Simulation summary

With DFT (LDA), we obtain for Al (Fm-3m) a bulk modulus of 85 GPa. Measurements on Al (Fm-3m) find a bulk modulus of 75.2 GPa.